Task: estimate the r²SCAN + spin-orbit coupling result for HgCd₇Te₈ (space group F4̄3m, #216) (remark: The undoped crystal's own electrons and holes change the coefficient by 10 μV/K or more up to 10¹⁸ per cm³ at 900 K, and the second set's often at heavier doping and lower temperature too. Those values hang on the gap, and on giving electrons and holes the same relaxation time. r2SCAN usually makes a gap too narrow. HSE06 gives these bands a gap of 1.00 eV).
Answer: undoped carriers of each sign (600 K) 1.8e+16 per cm³ and undoped carriers of each sign (900 K) 3e+17 per cm³

Task: estimate the r²SCAN + spin-orbit coupling result for Na₂HgPb (space group F4̄3m, #216) (remark: The undoped crystal's own electrons and holes change the coefficient by 10 μV/K or more up to 10²⁰ per cm³ at 300 K, up to 10²¹ at 600 K and up to 10²¹ at 900 K, and the second set's often at heavier doping and lower temperature too. Those values, of which some even have their sign reversed, hang on the overlap, and on giving electrons and holes the same relaxation time. r2SCAN can close a real gap. HSE06 gives these bands no gap).
Answer: undoped carriers of each sign (300 K) 3.9e+20 per cm³, undoped carriers of each sign (600 K) 4.2e+20 per cm³ and undoped carriers of each sign (900 K) 4.6e+20 per cm³

Task: estimate the r²SCAN + spin-orbit coupling result for orthorhombic Ru₂Si₃ (remark: The undoped crystal's own electrons and holes change the coefficient by 10 μV/K or more up to 10¹⁸ per cm³ at 900 K, and the second set's often at heavier doping and lower temperature too. Those values hang on the gap, and on giving electrons and holes the same relaxation time. HSE06 gives these bands a gap of 1.08 eV).
Answer: undoped carriers of each sign (600 K) 8.9e+16 per cm³ and undoped carriers of each sign (900 K) 1.5e+18 per cm³

Q: What does HSE06 + spin-orbit coupling give for YCuZnAs₂ (space group P3m1, #156)?
A: The undoped carriers of each sign (300 K) is 6e+15 per cm³, the undoped carriers of each sign (600 K) is 8.2e+17 per cm³ and the undoped carriers of each sign (900 K) is 6.2e+18 per cm³.

Q: What does HSE06 + spin-orbit coupling give for NbSb₂ (space group C2/m, #12)?
A: The undoped carriers of each sign (300 K) is 9.8e+19 per cm³, the undoped carriers of each sign (600 K) is 1.5e+20 per cm³ and the undoped carriers of each sign (900 K) is 2.2e+20 per cm³.

Task: estimate the HSE06 + spin-orbit coupling result for Hg₂Cd₂ZnTe₅ (space group I4̄m2, #119).
Answer: undoped carriers of each sign (300 K) 1.5e+13 per cm³, undoped carriers of each sign (600 K) 1.8e+16 per cm³ and undoped carriers of each sign (900 K) 2.7e+17 per cm³

Task: estimate the r²SCAN + spin-orbit coupling result for AuSbF₆ (space group Fm3̄m, #225) (remark: The undoped crystal's own electrons and holes change the coefficient by 10 μV/K or more up to 10²⁰ per cm³ at 600 K and up to 10²⁰ at 900 K, and the second set's often at heavier doping and lower temperature too. Those values, of which some even have their sign reversed, hang on the gap, and on giving electrons and holes the same relaxation time. r2SCAN usually makes a gap too narrow. HSE06 gives these bands a gap of 1.70 eV).
Answer: undoped carriers of each sign (300 K) 1.9e+16 per cm³, undoped carriers of each sign (600 K) 3.6e+18 per cm³ and undoped carriers of each sign (900 K) 2.4e+19 per cm³

Task: estimate the HSE06 + spin-orbit coupling result for Cd₂SnGeAs₄ (space group I4̄, #82).
Answer: undoped carriers of each sign (300 K) 4.5e+14 per cm³, undoped carriers of each sign (600 K) 8e+16 per cm³ and undoped carriers of each sign (900 K) 6.4e+17 per cm³

Task: estimate the r²SCAN + spin-orbit coupling result for Ag₂In₂TeSe₃ (space group C2, #5) (remark: The undoped crystal's own electrons and holes change the coefficient by 10 μV/K or more up to 10¹⁸ per cm³ at 600 K and up to 10¹⁹ at 900 K, and the second set's often at heavier doping and lower temperature too. Those values, of which some even have their sign reversed, hang on the gap, and on giving electrons and holes the same relaxation time. r2SCAN usually makes a gap too narrow. HSE06 gives these bands a gap of 0.85 eV).
Answer: undoped carriers of each sign (300 K) 1.5e+15 per cm³, undoped carriers of each sign (600 K) 2.3e+17 per cm³ and undoped carriers of each sign (900 K) 1.7e+18 per cm³

Q: What does r²SCAN + spin-orbit coupling give for Ga2Te5 (space group Cc) (remark: The undoped crystal's own electrons and holes change the coefficient by 10 μV/K or more up to 10¹⁹ per cm³ at 900 K, and the second set's often at heavier doping and lower temperature too. Those values hang on the gap, and on giving electrons and holes the same relaxation time. r2SCAN usually makes a gap too narrow. HSE06 gives these bands a gap of 1.11 eV)?
A: The undoped carriers of each sign (600 K) is 3.1e+16 per cm³ and the undoped carriers of each sign (900 K) is 1.1e+18 per cm³.

Q: What does HSE06 + spin-orbit coupling give for YZnSn (space group P6₃/mmc, #194)?
A: The undoped carriers of each sign (300 K) is 7.4e+20 per cm³, the undoped carriers of each sign (600 K) is 7.7e+20 per cm³ and the undoped carriers of each sign (900 K) is 8e+20 per cm³.

Q: What does r²SCAN + spin-orbit coupling give for CuAu-ordered Ga₂AsP (space group P4̄m2, #115)?
A: The undoped carriers of each sign (900 K) is 6.4e+15 per cm³.

Q: What does r²SCAN + spin-orbit coupling give for SnAs₄Se₇ (space group P3̄m1, #164) (remark: The undoped crystal's own electrons and holes change the coefficient by 10 μV/K or more up to 10¹⁸ per cm³ at 300 K, up to 10¹⁹ at 600 K and up to 10²⁰ at 900 K, and the second set's often at heavier doping and lower temperature too. Those values, of which some even have their sign reversed, hang on the gap, and on giving electrons and holes the same relaxation time. r2SCAN usually makes a gap too narrow. HSE06 gives these bands a gap of 0.42 eV)?
A: The undoped carriers of each sign (300 K) is 5.6e+16 per cm³, the undoped carriers of each sign (600 K) is 3e+18 per cm³ and the undoped carriers of each sign (900 K) is 1.6e+19 per cm³.

Q: What does r²SCAN + spin-orbit coupling give for NaIn (space group Fd-3m) (remark: The undoped crystal's own electrons and holes change the coefficient by 10 μV/K or more up to 10²¹ per cm³ at 300 K, up to 10²¹ at 600 K and up to 10²¹ at 900 K, and the second set's often at heavier doping and lower temperature too. Those values, of which some even have their sign reversed, hang on the overlap, and on giving electrons and holes the same relaxation time. r2SCAN can close a real gap. HSE06 gives these bands no gap)?
A: The undoped carriers of each sign (300 K) is 4.4e+20 per cm³, the undoped carriers of each sign (600 K) is 4.8e+20 per cm³ and the undoped carriers of each sign (900 K) is 5.4e+20 per cm³.

Task: estimate the r²SCAN + spin-orbit coupling result for RbAuBr₄ (space group P2₁/c, #14) (remark: The undoped crystal's own electrons and holes change the coefficient by 10 μV/K or more up to 10¹⁸ per cm³ at 900 K, and the second set's often at heavier doping and lower temperature too. Those values hang on the gap, and on giving electrons and holes the same relaxation time. r2SCAN usually makes a gap too narrow. HSE06 gives these bands a gap of 2.38 eV; The holes are so heavy that they may hop rather than move in bands, which the calculation assumes).
Answer: undoped carriers of each sign (900 K) 8.6e+16 per cm³

Q: What does r²SCAN + spin-orbit coupling give for HgCd₂Se₃ (space group Cc, #9) (remark: The undoped crystal's own electrons and holes change the coefficient by 10 μV/K or more up to 10¹⁸ per cm³ at 600 K and up to 10¹⁹ at 900 K, and the second set's often at heavier doping and lower temperature too. Those values, of which some even have their sign reversed, hang on the gap, and on giving electrons and holes the same relaxation time. r2SCAN usually makes a gap too narrow. HSE06 gives these bands a gap of 0.81 eV)?
A: The undoped carriers of each sign (300 K) is 2e+15 per cm³, the undoped carriers of each sign (600 K) is 2.4e+17 per cm³ and the undoped carriers of each sign (900 K) is 1.6e+18 per cm³.

Q: What does r²SCAN + spin-orbit coupling give for YCu3S3 (space group P-31m)?
A: The undoped carriers of each sign (900 K) is 2.2e+16 per cm³.

Task: estimate the HSE06 + spin-orbit coupling result for LiSr₂Ge₃ (space group Fmmm, #69).
Answer: undoped carriers of each sign (300 K) 4.8e+20 per cm³, undoped carriers of each sign (600 K) 5.1e+20 per cm³ and undoped carriers of each sign (900 K) 5.6e+20 per cm³

Task: estimate the HSE06 + spin-orbit coupling result for MgBeSi₂As₄ (space group I4̄, #82).
Answer: undoped carriers of each sign (900 K) 1.8e+15 per cm³

Task: estimate the r²SCAN + spin-orbit coupling result for Mg3BN3 (space group P4/mmm) (remark: The undoped crystal's own electrons and holes change the coefficient by 10 μV/K or more up to 10¹⁸ per cm³ at 600 K and up to 10¹⁹ at 900 K, and the second set's often at heavier doping and lower temperature too. Those values, of which some even have their sign reversed, hang on the gap, and on giving electrons and holes the same relaxation time. r2SCAN usually makes a gap too narrow. HSE06 gives these bands a gap of 1.26 eV).
Answer: undoped carriers of each sign (600 K) 1.9e+17 per cm³ and undoped carriers of each sign (900 K) 2.8e+18 per cm³

Task: estimate the r²SCAN + spin-orbit coupling result for ZnC₄N₂H₄I₂ (space group P2₁/m, #11).
Answer: undoped carriers of each sign (900 K) 1.4e+16 per cm³

Q: What does r²SCAN + spin-orbit coupling give for MoSBr (space group F4̄3m, #216) (remark: The undoped crystal's own electrons and holes change the coefficient by 10 μV/K or more up to 10¹⁸ per cm³ at 600 K and up to 10²⁰ at 900 K, and the second set's often at heavier doping and lower temperature too. Those values, of which some even have their sign reversed, hang on the gap, and on giving electrons and holes the same relaxation time. r2SCAN usually makes a gap too narrow. HSE06 gives these bands a gap of 1.72 eV; The holes are so heavy that they may hop rather than move in bands, which the calculation assumes)?
A: The undoped carriers of each sign (600 K) is 3.4e+16 per cm³ and the undoped carriers of each sign (900 K) is 1.6e+18 per cm³.

Q: What does r²SCAN + spin-orbit coupling give for inverse perovskite Sc₃InC (remark: The undoped crystal's own electrons and holes change the coefficient by 10 μV/K or more up to 10²⁰ per cm³ at 300 K, up to 10²⁰ at 600 K and up to 10²¹ at 900 K, and the second set's often at heavier doping and lower temperature too. Those values, of which some even have their sign reversed, hang on the overlap, and on giving electrons and holes the same relaxation time. r2SCAN can close a real gap. HSE06 gives these bands no gap)?
A: The undoped carriers of each sign (300 K) is 9.1e+19 per cm³, the undoped carriers of each sign (600 K) is 1.6e+20 per cm³ and the undoped carriers of each sign (900 K) is 2.7e+20 per cm³.

Task: estimate the r²SCAN + spin-orbit coupling result for CaSnSeS (space group Pmm2, #25) (remark: The undoped crystal's own electrons and holes change the coefficient by 10 μV/K or more up to 10¹⁸ per cm³ at 300 K, up to 10¹⁹ at 600 K and up to 10¹⁹ at 900 K, and the second set's often at heavier doping and lower temperature too. Those values hang on the gap, and on giving electrons and holes the same relaxation time. r2SCAN usually makes a gap too narrow. HSE06 gives these bands a gap of 0.13 eV).
Answer: undoped carriers of each sign (300 K) 6.8e+17 per cm³, undoped carriers of each sign (600 K) 3e+18 per cm³ and undoped carriers of each sign (900 K) 8.2e+18 per cm³

Q: What does r²SCAN + spin-orbit coupling give for SnSe₂ (space group R3̄m, #166) (remark: The undoped crystal's own electrons and holes change the coefficient by 10 μV/K or more up to 10¹⁹ per cm³ at 600 K and up to 10²⁰ at 900 K, and the second set's often at heavier doping and lower temperature too. Those values, of which some even have their sign reversed, hang on the gap, and on giving electrons and holes the same relaxation time. r2SCAN usually makes a gap too narrow. HSE06 gives these bands a gap of 0.95 eV)?
A: The undoped carriers of each sign (300 K) is 7.5e+14 per cm³, the undoped carriers of each sign (600 K) is 7.2e+17 per cm³ and the undoped carriers of each sign (900 K) is 9e+18 per cm³.

Task: estimate the HSE06 + spin-orbit coupling result for AuAlTe (space group C2/m).
Answer: undoped carriers of each sign (300 K) 2e+20 per cm³, undoped carriers of each sign (600 K) 2.2e+20 per cm³ and undoped carriers of each sign (900 K) 2.6e+20 per cm³

Q: What does r²SCAN + spin-orbit coupling give for In₄Se₃ (space group Pnnm, #58) (remark: The undoped crystal's own electrons and holes change the coefficient by 10 μV/K or more up to 10¹⁸ per cm³ at 600 K and up to 10¹⁹ at 900 K, and the second set's often at heavier doping and lower temperature too. Those values, of which some even have their sign reversed, hang on the gap, and on giving electrons and holes the same relaxation time. r2SCAN usually makes a gap too narrow. HSE06 gives these bands a gap of 0.59 eV)?
A: The undoped carriers of each sign (300 K) is 1.4e+15 per cm³, the undoped carriers of each sign (600 K) is 2.3e+17 per cm³ and the undoped carriers of each sign (900 K) is 1.9e+18 per cm³.

Task: estimate the HSE06 + spin-orbit coupling result for YIrSi₃ (space group I4mm, #107).
Answer: undoped carriers of each sign (300 K) 3.3e+21 per cm³, undoped carriers of each sign (600 K) 3.3e+21 per cm³ and undoped carriers of each sign (900 K) 3.3e+21 per cm³

Q: What does HSE06 + spin-orbit coupling give for LaMoN₃ (space group R3c, #161)?
A: The undoped carriers of each sign (900 K) is 3e+15 per cm³.

Q: What does r²SCAN + spin-orbit coupling give for MgNi₂H₃ (space group Cmce, #64) (remark: The undoped crystal's own electrons and holes change the coefficient by 10 μV/K or more up to 10²⁰ per cm³ at 300 K, up to 10²¹ at 600 K and up to 10²¹ at 900 K, and the second set's often at heavier doping and lower temperature too. Those values hang on the overlap, and on giving electrons and holes the same relaxation time. r2SCAN can close a real gap)?
A: The undoped carriers of each sign (300 K) is 4.5e+21 per cm³, the undoped carriers of each sign (600 K) is 4.5e+21 per cm³ and the undoped carriers of each sign (900 K) is 4.6e+21 per cm³.

Task: estimate the r²SCAN + spin-orbit coupling result for arsenopyrite-type RhSb₂ (remark: The undoped crystal's own electrons and holes change the coefficient by 10 μV/K or more up to 10¹⁹ per cm³ at 300 K, up to 10²⁰ at 600 K and up to 10²⁰ at 900 K, and the second set's often at heavier doping and lower temperature too. Those values, of which some even have their sign reversed, hang on the gap, and on giving electrons and holes the same relaxation time. HSE06 gives these bands a gap of 0.14 eV).
Answer: undoped carriers of each sign (300 K) 3.7e+18 per cm³, undoped carriers of each sign (600 K) 3.1e+19 per cm³ and undoped carriers of each sign (900 K) 9.6e+19 per cm³

Q: What does HSE06 + spin-orbit coupling give for ZrCu₂P₂ (space group P3̄m1, #164)?
A: The undoped carriers of each sign (300 K) is 6e+20 per cm³, the undoped carriers of each sign (600 K) is 6.2e+20 per cm³ and the undoped carriers of each sign (900 K) is 6.6e+20 per cm³.